AlW (111) [#227], 10.8 Å thick film / mBEEF / surface energy per unit area: 2.32 J/m2